Computed values

[LAK + Boltzmann transport with a constant mean free path] GaPd5P (space group P4/mmm), after r2SCAN structural relaxation (remark: not checked against measurements; the lattice has imaginary phonons at 295 K in one or more functionals): transverse ordinary magnetoresistance Δρ/ρ_0 (three-axis mean, B × mean free path = 100 T·nm) = 0.86 %, transverse ordinary magnetoresistance Δρ/ρ_0 (three-axis mean, B × mean free path = 1000 T·nm) = 35 %, longitudinal orbital MR (three-axis average, field × mean free path = 100 T nm) = 0.23 %, longitudinal orbital MR (three-axis average, field × mean free path = 1000 T nm) = 8.6 %